First-principles data

Sc3NbAl8 (space group R3m)
functional: r2SCAN meta-GGA
free-carrier plasma frequency: 2.43 eV
square root of the mean-square Fermi velocity: 3.10 ×10⁵ m/s
ρλ: 27.1 ×10⁻¹⁶ Ω m²
ω_p,min: 1.88 eV
highest plasma frequency ω_p in any direction: 2.66 eV
product of resistivity and electron mean free path along the most favourable axis: 22.5 ×10⁻¹⁶ Ω m²

PtNi3Zr2Si4 (space group P-4m2, tetragonal)
functional: r2SCAN meta-GGA
free-carrier plasma frequency: 3.39 eV
square root of the mean-square Fermi velocity: 3.96 ×10⁵ m/s
ρλ: 18.5 ×10⁻¹⁶ Ω m²
ω_p,min: 2.42 eV
highest plasma frequency ω_p in any direction: 3.79 eV
product of resistivity and electron mean free path along the most favourable axis: 15.0 ×10⁻¹⁶ Ω m²

Ga3Pd4Sr2Ge (space group P-4m2, tetragonal)
functional: r2SCAN meta-GGA
free-carrier plasma frequency: 4.64 eV
square root of the mean-square Fermi velocity: 6.03 ×10⁵ m/s
ρλ: 14.4 ×10⁻¹⁶ Ω m²
ω_p,min: 3.18 eV
highest plasma frequency ω_p in any direction: 5.22 eV
product of resistivity and electron mean free path along the most favourable axis: 11.5 ×10⁻¹⁶ Ω m²

IrPd4Al5 (space group P4/mmm)
functional: r2SCAN meta-GGA
free-carrier plasma frequency: 6.16 eV
square root of the mean-square Fermi velocity: 8.68 ×10⁵ m/s
ρλ: 11.6 ×10⁻¹⁶ Ω m²
ω_p,min: 5.97 eV
highest plasma frequency ω_p in any direction: 6.25 eV
product of resistivity and electron mean free path along the most favourable axis: 10.9 ×10⁻¹⁶ Ω m²

Co12Nb2P7 (space group P-6, hexagonal)
functional: r2SCAN meta-GGA
free-carrier plasma frequency: 1.06 eV
square root of the mean-square Fermi velocity: 1.10 ×10⁵ m/s
ρλ: 55.6 ×10⁻¹⁶ Ω m²
ω_p,min: 0.88 eV
highest plasma frequency ω_p in any direction: 1.34 eV
product of resistivity and electron mean free path along the most favourable axis: 31.2 ×10⁻¹⁶ Ω m²

IrCo7 (space group Fm-3m, cubic)
functional: r2SCAN meta-GGA
free-carrier plasma frequency: 6.16 eV
square root of the mean-square Fermi velocity: 4.93 ×10⁵ m/s
ρλ: 7.48 ×10⁻¹⁶ Ω m²
transport spin polarization: 20 %

HfPu2Li3Se6 (space group C2/m, monoclinic)
functional: r2SCAN meta-GGA
free-carrier plasma frequency: 0.77 eV
square root of the mean-square Fermi velocity: 1.00 ×10⁵ m/s
ρλ: 97.4 ×10⁻¹⁶ Ω m²
ω_p,min: 0.38 eV
highest plasma frequency ω_p in any direction: 1.11 eV
product of resistivity and electron mean free path along the most favourable axis: 46.8 ×10⁻¹⁶ Ω m²

Ag4Br5Cl2 (space group P-1)
functional: r2SCAN+rVV10
free-carrier plasma frequency: 1.45 eV
square root of the mean-square Fermi velocity: 2.17 ×10⁵ m/s
ρλ: 55.0 ×10⁻¹⁶ Ω m²
ω_p,min: 0.62 eV
highest plasma frequency ω_p in any direction: 1.96 eV
product of resistivity and electron mean free path along the most favourable axis: 29.3 ×10⁻¹⁶ Ω m²

V3Ru7 (space group Immm)
functional: r2SCAN meta-GGA
free-carrier plasma frequency: 3.81 eV
square root of the mean-square Fermi velocity: 3.03 ×10⁵ m/s
ρλ: 11.6 ×10⁻¹⁶ Ω m²
ω_p,min: 3.03 eV
highest plasma frequency ω_p in any direction: 4.23 eV
product of resistivity and electron mean free path along the most favourable axis: 8.76 ×10⁻¹⁶ Ω m²

RuCo2Zr6 (space group Immm, orthorhombic)
functional: r2SCAN meta-GGA
free-carrier plasma frequency: 2.17 eV
square root of the mean-square Fermi velocity: 1.91 ×10⁵ m/s
ρλ: 21.6 ×10⁻¹⁶ Ω m²
ω_p,min: 2.14 eV
highest plasma frequency ω_p in any direction: 2.19 eV
product of resistivity and electron mean free path along the most favourable axis: 21.5 ×10⁻¹⁶ Ω m²

PtRhLaGe2 (space group P4/nmm, tetragonal)
functional: r2SCAN meta-GGA
free-carrier plasma frequency: 3.89 eV
square root of the mean-square Fermi velocity: 5.35 ×10⁵ m/s
ρλ: 17.7 ×10⁻¹⁶ Ω m²
ω_p,min: 1.45 eV
highest plasma frequency ω_p in any direction: 4.65 eV
product of resistivity and electron mean free path along the most favourable axis: 12.4 ×10⁻¹⁶ Ω m²

GaRhCa4 (space group C2/c, monoclinic)
functional: r2SCAN meta-GGA
free-carrier plasma frequency: 2.12 eV
square root of the mean-square Fermi velocity: 3.70 ×10⁵ m/s
ρλ: 43.3 ×10⁻¹⁶ Ω m²
ω_p,min: 1.87 eV
highest plasma frequency ω_p in any direction: 2.37 eV
product of resistivity and electron mean free path along the most favourable axis: 35.8 ×10⁻¹⁶ Ω m²

Nb4Eu5O15 (space group P-3m1, trigonal)
functional: r2SCAN meta-GGA
free-carrier plasma frequency: 0.60 eV
square root of the mean-square Fermi velocity: 0.80 ×10⁵ m/s
ρλ: 181 ×10⁻¹⁶ Ω m²
ω_p,min: 0.28 eV
highest plasma frequency ω_p in any direction: 0.71 eV
product of resistivity and electron mean free path along the most favourable axis: 132 ×10⁻¹⁶ Ω m²

Ni16Y7 (space group I-42m, tetragonal)
functional: r2SCAN meta-GGA
free-carrier plasma frequency: 1.85 eV
square root of the mean-square Fermi velocity: 1.55 ×10⁵ m/s
ρλ: 24.7 ×10⁻¹⁶ Ω m²
ω_p,min: 1.50 eV
highest plasma frequency ω_p in any direction: 2.00 eV
product of resistivity and electron mean free path along the most favourable axis: 21.2 ×10⁻¹⁶ Ω m²

AgRuP (space group P4/nmm, tetragonal)
functional: r2SCAN meta-GGA
free-carrier plasma frequency: 3.30 eV
square root of the mean-square Fermi velocity: 6.16 ×10⁵ m/s
ρλ: 29.7 ×10⁻¹⁶ Ω m²
ω_p,min: 2.50 eV
highest plasma frequency ω_p in any direction: 3.64 eV
product of resistivity and electron mean free path along the most favourable axis: 24.6 ×10⁻¹⁶ Ω m²

HfPdAuZn (space group F-43m)
functional: r2SCAN meta-GGA
free-carrier plasma frequency: 5.81 eV
square root of the mean-square Fermi velocity: 6.63 ×10⁵ m/s
ρλ: 10.1 ×10⁻¹⁶ Ω m²

PdCa2 (space group I4/mcm, tetragonal)
functional: r2SCAN meta-GGA
free-carrier plasma frequency: 3.50 eV
square root of the mean-square Fermi velocity: 4.62 ×10⁵ m/s
ρλ: 20.7 ×10⁻¹⁶ Ω m²
ω_p,min: 3.17 eV
highest plasma frequency ω_p in any direction: 4.07 eV
product of resistivity and electron mean free path along the most favourable axis: 16.4 ×10⁻¹⁶ Ω m²

GaCuAg2Se4 (space group I-4, tetragonal)
functional: r2SCAN meta-GGA
free-carrier plasma frequency: 2.87 eV
square root of the mean-square Fermi velocity: 2.85 ×10⁵ m/s
ρλ: 20.4 ×10⁻¹⁶ Ω m²
ω_p,min: 2.84 eV
highest plasma frequency ω_p in any direction: 2.88 eV
product of resistivity and electron mean free path along the most favourable axis: 19.6 ×10⁻¹⁶ Ω m²

Zn2Y (space group Fd-3m, cubic)
functional: r2SCAN meta-GGA
free-carrier plasma frequency: 4.16 eV
square root of the mean-square Fermi velocity: 4.96 ×10⁵ m/s
ρλ: 14.8 ×10⁻¹⁶ Ω m²

Sc6CO2N3 (space group C2/m)
functional: r2SCAN meta-GGA
free-carrier plasma frequency: 3.85 eV
square root of the mean-square Fermi velocity: 6.83 ×10⁵ m/s
ρλ: 22.9 ×10⁻¹⁶ Ω m²
ω_p,min: 3.73 eV
highest plasma frequency ω_p in any direction: 4.06 eV
product of resistivity and electron mean free path along the most favourable axis: 20.5 ×10⁻¹⁶ Ω m²

Al3Ga2Ca3 (space group P6_3/mmc, hexagonal)
functional: r2SCAN meta-GGA
free-carrier plasma frequency: 3.50 eV
square root of the mean-square Fermi velocity: 5.74 ×10⁵ m/s
ρλ: 23.7 ×10⁻¹⁶ Ω m²
ω_p,min: 3.35 eV
highest plasma frequency ω_p in any direction: 3.58 eV
product of resistivity and electron mean free path along the most favourable axis: 23.0 ×10⁻¹⁶ Ω m²

MnNb2Ti (space group I4/mmm, tetragonal)
functional: r2SCAN meta-GGA
free-carrier plasma frequency: 4.85 eV
square root of the mean-square Fermi velocity: 4.27 ×10⁵ m/s
ρλ: 9.62 ×10⁻¹⁶ Ω m²
ω_p,min: 3.28 eV
highest plasma frequency ω_p in any direction: 5.47 eV
product of resistivity and electron mean free path along the most favourable axis: 7.57 ×10⁻¹⁶ Ω m²

Ru4Nb3Ta (space group P4/mmm, tetragonal)
functional: r2SCAN meta-GGA
free-carrier plasma frequency: 5.42 eV
square root of the mean-square Fermi velocity: 4.53 ×10⁵ m/s
ρλ: 8.36 ×10⁻¹⁶ Ω m²
ω_p,min: 4.97 eV
highest plasma frequency ω_p in any direction: 5.63 eV
product of resistivity and electron mean free path along the most favourable axis: 8.19 ×10⁻¹⁶ Ω m²

ScMn2Si2 (space group I4/mmm)
functional: r2SCAN meta-GGA
free-carrier plasma frequency: 3.50 eV
square root of the mean-square Fermi velocity: 4.22 ×10⁵ m/s
ρλ: 17.3 ×10⁻¹⁶ Ω m²
ω_p,min: 3.34 eV
highest plasma frequency ω_p in any direction: 3.80 eV
product of resistivity and electron mean free path along the most favourable axis: 15.4 ×10⁻¹⁶ Ω m²

Y6SbAs2S3 (space group C2/m, monoclinic)
functional: r2SCAN meta-GGA
free-carrier plasma frequency: 3.95 eV
square root of the mean-square Fermi velocity: 6.63 ×10⁵ m/s
ρλ: 22.0 ×10⁻¹⁶ Ω m²
ω_p,min: 3.52 eV
highest plasma frequency ω_p in any direction: 4.49 eV
product of resistivity and electron mean free path along the most favourable axis: 18.2 ×10⁻¹⁶ Ω m²

Cu4Pd2Sr3 (space group C2/m, monoclinic)
functional: r2SCAN meta-GGA
free-carrier plasma frequency: 4.65 eV
square root of the mean-square Fermi velocity: 7.17 ×10⁵ m/s
ρλ: 16.9 ×10⁻¹⁶ Ω m²
ω_p,min: 3.67 eV
highest plasma frequency ω_p in any direction: 5.11 eV
product of resistivity and electron mean free path along the most favourable axis: 13.7 ×10⁻¹⁶ Ω m²

Y5SeS4 (space group C2/m)
functional: r2SCAN meta-GGA
free-carrier plasma frequency: 5.14 eV
square root of the mean-square Fermi velocity: 7.06 ×10⁵ m/s
ρλ: 14.1 ×10⁻¹⁶ Ω m²
ω_p,min: 4.47 eV
highest plasma frequency ω_p in any direction: 5.53 eV
product of resistivity and electron mean free path along the most favourable axis: 12.6 ×10⁻¹⁶ Ω m²

Sn3InNi4Y2 (space group P-4m2, tetragonal)
functional: r2SCAN meta-GGA
free-carrier plasma frequency: 4.59 eV
square root of the mean-square Fermi velocity: 5.13 ×10⁵ m/s
ρλ: 12.6 ×10⁻¹⁶ Ω m²
ω_p,min: 4.07 eV
highest plasma frequency ω_p in any direction: 4.82 eV
product of resistivity and electron mean free path along the most favourable axis: 11.1 ×10⁻¹⁶ Ω m²

Sc6CuAl3 (space group P21/m)
functional: r2SCAN meta-GGA
free-carrier plasma frequency: 1.65 eV
square root of the mean-square Fermi velocity: 1.74 ×10⁵ m/s
ρλ: 34.3 ×10⁻¹⁶ Ω m²
ω_p,min: 1.35 eV
highest plasma frequency ω_p in any direction: 1.86 eV
product of resistivity and electron mean free path along the most favourable axis: 26.7 ×10⁻¹⁶ Ω m²

Ga3In4PdBa2 (space group P-4m2, tetragonal)
functional: r2SCAN meta-GGA
free-carrier plasma frequency: 3.93 eV
square root of the mean-square Fermi velocity: 5.35 ×10⁵ m/s
ρλ: 20.2 ×10⁻¹⁶ Ω m²
ω_p,min: 3.08 eV
highest plasma frequency ω_p in any direction: 4.29 eV
product of resistivity and electron mean free path along the most favourable axis: 16.9 ×10⁻¹⁶ Ω m²

GaAu2Cu2 (space group C2/c, monoclinic)
functional: r2SCAN meta-GGA
free-carrier plasma frequency: 6.49 eV
square root of the mean-square Fermi velocity: 9.36 ×10⁵ m/s
ρλ: 11.7 ×10⁻¹⁶ Ω m²
ω_p,min: 6.02 eV
highest plasma frequency ω_p in any direction: 7.22 eV
product of resistivity and electron mean free path along the most favourable axis: 9.92 ×10⁻¹⁶ Ω m²

Ni4SrBaGe2 (space group P-6m2, hexagonal)
functional: r2SCAN meta-GGA
free-carrier plasma frequency: 4.89 eV
square root of the mean-square Fermi velocity: 5.36 ×10⁵ m/s
ρλ: 11.9 ×10⁻¹⁶ Ω m²
ω_p,min: 0.69 eV
highest plasma frequency ω_p in any direction: 5.97 eV
product of resistivity and electron mean free path along the most favourable axis: 8.05 ×10⁻¹⁶ Ω m²